compound & symmetry & case & lab value & functional & result \\
\hline
tetragonal SrCaCu2F8 & No. 97 & lattice parameters set to SrCaAg2F8 values & - & r²SCAN & mean distance to the nearest neighbour 2.023 Å; mean distance from the Cu site to its 4 nearest neighbours 1.926 Å \\
rhombohedral Lu4Sb2BiAs & No. 166 & R-3m site ordering, fraction of unlike pairs = 20% & - & GGA-PBEsol & volume 26 Å³ per atom \\
trigonal Mg3Cd2HgSe6 & No. 156 & - & - & PET-OMat-S (machine-learned potential) & lowest optical phonon at the zone centre (negative if imaginary) 20.16 cm⁻¹ \\
monoclinic Mg4Zn3CdSe8 & No. 5 & uniaxial strain ε = +1.5% along [001] & - & r²SCAN & mean electron mass 0.18 electron masses \\
tetragonal RuBi4Br2 & No. 87 & - & - & r²SCAN+D3(BJ) & volume 31 Å³ per atom \\
LaTaO4 & I41/a & at 20 GPa & - & HSE & calculated band gap 6.1 eV \\
tetragonal CaAg2Si2 & No. 139 & ε_biax = +1.2% in the (100) plane & - & SevenNet-0 (machine-learned potential) & volume 20 Å³ per atom \\
wurtzite CdO & P63mc & started as Cmc21 & CdO (Fm-3m): smallest direct gap = 2.29 eV (polycrystal, optical, degenerate n-type, annealed at 1000 C, Burstein shifted, photocurrent spectroscopy) & r²SCAN & calculated smallest direct gap 0.161 eV \\